Computed values

| crystal | symmetry | functional | result |
|---|---|---|---|
| CsAs4O6F | Pm | rev-vdW-DF2 | net moment 0.0 μB per atom |
| Sc₂S₂ICl | No. 25 | DFT-HSE06 | calculated least direct gap 2.67 eV |
| K2Os3O8 | C2/m | r2SCAN+rVV10 | net moment 0.0 μB per atom |
| Ba₃CaMn₃O₉ | No. 187 | PBE+U | largest atomic moment 4.15 μB; magnetisation 0.00 T; lead of parallel spins over the best other order -61 meV per magnetic atom |
| LiFe₂N₂ | No. 115 | DFT-r2SCAN | density 4.89 g/cm³; energy above competing phases 216 meV/atom; cohesive energy 4.19 eV/atom |
| Ti₇Ta₂C₆ | No. 148 | DFT-r2SCAN | energy of formation -0.8 eV per atom |
| Th₂PaO₆ | No. 164 | DFT-r2SCAN | volume 14 Å³ per atom |
| CuSiO₃ (copper(II) metasilicate) | No. 51 | r2SCAN+rVV10 | energy of formation -2.1 eV per atom |